## tetragonal Hf2ZrSiS8 [P-42m, tetragonal]
r²SCAN results
remark: doubtful
hole mass (harmonic mean over directions): 1.264 m_e